Q: What does HSE give for a Mg-on-Zn substitution in ZrAgZn2 [No. 225] (1-in-16 replacement)?
A: The average DOS within approximately ±0.4 eV of the Fermi level is 0.346 states/eV per atom.

Task: estimate the HISS result for Mg2ZnGa9 [No. 123].
Answer: average DOS within approximately ±0.4 eV of the Fermi level 0.296 states/eV per atom

Task: estimate the MS-B86bl result for a neutral Si vacancy (site 1 of 2) in Ti2Si3 [Fmmm] (30-atom cell).
Answer: average DOS within approximately ±0.4 eV of the Fermi level 0.486 states/eV per atom

Q: What does r²SCAN+SOC give for SrPdIn4 [P21/m]?
A: The average DOS within approximately ±0.4 eV of the Fermi level is 0.375 states/eV per atom.

Task: estimate the r²SCAN+rVV10 result for LaYSbTe [No. 160].
Answer: average DOS within approximately ±0.4 eV of the Fermi level 0.432 states/eV per atom

Q: What does LDA give for a Sb-on-Bi substitution in Zr6FeBi2 [No. 157] (1-in-6 replacement) (remark: doubtful: the cells may differ in a second way, such as a distortion that only some of them made, so their differences needn't come from the stated change)?
A: The average DOS within approximately ±0.4 eV of the Fermi level is 0.977 states/eV per atom.

Q: What does GGA-PBEsol give for the neutral Mn vacancy (site 1 of 3) in Mn3Fe6CoPt2 [No. 25] (48-atom supercell) (remark: doubtful)?
A: The average DOS within approximately ±0.4 eV of the Fermi level is 1.050 states/eV per atom, the spin polarization around the Fermi energy is -11.08 %, the total spin magnetic moment of the cell is 41.05 Bohr magnetons and the maximum site-projected spin moment is 2.831 Bohr magnetons.

Task: estimate the WC result for Ti2TaGe6 [C222].
Answer: average DOS within approximately ±0.4 eV of the Fermi level 0.354 states/eV per atom